Task: estimate the MACE-MPA-0 (machine-learned potential) result for TlSrRbCl6 (space group P312).
Answer: Hill-averaged shear modulus GH 3.71 GPa, Hill-averaged Young's modulus 9.80 GPa, stiffness matrix element C11 22.15 GPa, stiffness matrix element C12 11.58 GPa, stiffness matrix element C13 4.99 GPa and stiffness matrix element C33 8.19 GPa

Q: What does SevenNet-0+D3(BJ) (machine-learned potential) give for Ga2Sc3YN6 (space group P2/m)?
A: The Hill-averaged shear modulus GH is 108.6 GPa, the Hill-averaged Young's modulus is 279.9 GPa, the νH is 0.288, the longitudinal acoustic velocity (polycrystalline average) is 8.196 km/s, the S-wave velocity of the polycrystalline material is 4.470 km/s and the Debye temperature ΘD from the average sound velocity is 659.8 K.

Q: What does MACE-MPA-0 (machine-learned potential) give for Co5Zr (space group F-43m)?
A: The Hill-averaged shear modulus GH is 66.59 GPa, the Hill-averaged Young's modulus is 178.2 GPa, the stiffness matrix element C11 is 262.5 GPa, the stiffness matrix element C12 is 144.2 GPa, the stiffness matrix element C44 is 72.07 GPa and the νH is 0.338.

Q: What does PET-OMat-S (machine-learned potential) give for ScRuNiSn (space group F-43m)?
A: The Hill-averaged shear modulus GH is 28.62 GPa, the Hill-averaged Young's modulus is 80.60 GPa, the stiffness matrix element C11 is 152.1 GPa, the stiffness matrix element C12 is 142.5 GPa, the stiffness matrix element C44 is 73.95 GPa and the νH is 0.408.

Task: estimate the SevenNet-l3i5 (machine-learned potential) result for AgLaCoAl2 (space group P4/mmm).
Answer: Hill-averaged shear modulus GH 26.16 GPa, Hill-averaged Young's modulus 70.81 GPa, stiffness matrix element C11 194.1 GPa, stiffness matrix element C12 35.93 GPa, stiffness matrix element C13 18.68 GPa and stiffness matrix element C33 191.2 GPa

Task: estimate the PET-OMat-S (machine-learned potential) result for Mg5SSe4 (space group Immm).
Answer: Hill-averaged shear modulus GH 42.15 GPa, Hill-averaged Young's modulus 103.5 GPa, νH 0.228, longitudinal acoustic velocity (polycrystalline average) 5.575 km/s, S-wave velocity of the polycrystalline material 3.311 km/s and Debye temperature ΘD from the average sound velocity 400.3 K

Q: What does DFT (PBEsol) give for Na2Sb2STe2Se (space group P1)?
A: The Hill-averaged shear modulus GH is 11.59 GPa, the Hill-averaged Young's modulus is 29.48 GPa, the νH is 0.272, the longitudinal acoustic velocity (polycrystalline average) is 2.803 km/s and the S-wave velocity of the polycrystalline material is 1.568 km/s.

Task: estimate the PET-OMat-S (machine-learned potential) result for InPt2Fe (space group P4/mmm) (remark: not the ground state).
Answer: Hill-averaged shear modulus GH 36.58 GPa, Hill-averaged Young's modulus 102.1 GPa, stiffness matrix element C11 191.8 GPa, stiffness matrix element C12 146.2 GPa, stiffness matrix element C13 150.8 GPa and stiffness matrix element C33 198.1 GPa

Q: What does DFT (PBEsol) give for ZnHg2SSe2 (space group Imm2)?
A: The Hill-averaged shear modulus GH is 18.64 GPa, the Hill-averaged Young's modulus is 50.53 GPa, the νH is 0.355, the longitudinal acoustic velocity (polycrystalline average) is 3.396 km/s, the S-wave velocity of the polycrystalline material is 1.609 km/s and the Debye temperature ΘD from the average sound velocity is 183.8 K.

Q: What does PET-OMat-S (machine-learned potential) give for Cu3Co6NbTa2 (space group Immm)?
A: The Hill-averaged shear modulus GH is 56.38 GPa, the Hill-averaged Young's modulus is 155.1 GPa, the max. Γ phonon freq. (computed cell) is 257.6 cm^-1, the mixing enthalpy with respect to Fm-3m NbCo2Cu and Fm-3m TaCo2Cu is -0.272 meV atom⁻¹, the νH is 0.376 and the longitudinal acoustic velocity (polycrystalline average) is 5.061 km/s.

Q: What does DFT (PBEsol) give for Ag2SiTe3 (space group P21/c)?
A: The Hill-averaged shear modulus GH is 13.03 GPa, the Hill-averaged Young's modulus is 34.59 GPa, the νH is 0.327, the longitudinal acoustic velocity (polycrystalline average) is 2.855 km/s and the S-wave velocity of the polycrystalline material is 1.448 km/s.

Q: What does EAM (force field) give for PdAuTi6 (space group Pm-3)?
A: The Hill-averaged shear modulus GH is 17.45 GPa, the Hill-averaged Young's modulus is 49.71 GPa, the stiffness matrix element C11 is 205.1 GPa, the stiffness matrix element C12 is 62.32 GPa, the stiffness matrix element C44 is 2.85 GPa and the νH is 0.425.

Q: What does PET-OMat-S (machine-learned potential) give for RuRh3Au4 (space group C222)?
A: The Hill-averaged shear modulus GH is 56.38 GPa, the Hill-averaged Young's modulus is 152.7 GPa, the max. Γ phonon freq. (computed cell) is 197.8 cm^-1, the mixing enthalpy with respect to I41/amd RhAu and I41/amd RuAu is 4.109 meV atom⁻¹, the νH is 0.354 and the longitudinal acoustic velocity (polycrystalline average) is 3.988 km/s.

Task: estimate the rVV10 result for VN2F4 (space group P-1).
Answer: Hill-averaged shear modulus GH 6.76 GPa, Hill-averaged Young's modulus 17.71 GPa, largest local magnetic moment (spin contribution) 0.804 μ_B and νH 0.309

Task: estimate the PET-MAD-S 1.6 (machine-learned potential) result for Cd4Zn4S5Se3 (space group P3m1).
Answer: Hill-averaged shear modulus GH 21.02 GPa, Hill-averaged Young's modulus 56.46 GPa, stiffness matrix element C11 86.53 GPa, stiffness matrix element C12 45.81 GPa, stiffness matrix element C13 40.81 GPa and stiffness matrix element C33 115.1 GPa

Task: estimate the DFT (PBEsol) result for CdSr2S3 (space group Immm).
Answer: Hill-averaged shear modulus GH 27.05 GPa, Hill-averaged Young's modulus 70.41 GPa, νH 0.301, longitudinal acoustic velocity (polycrystalline average) 4.662 km/s and S-wave velocity of the polycrystalline material 2.485 km/s